Computed values

- CsMnCl4 [P4/mmm]: r2SCAN+U+rVV10 volume 29.6 Å³ per atom